wurtzite AlN (P63mc), +3% uniaxial strain along [11-20], other dimensions held / GW (G₀W₀@PBE) / calculated smallest valence-to-conduction band gap at the same k-point: 5.420 eV [experiment: unstrained AlN (2H, P63mc): band gap 6.2 eV (direct)]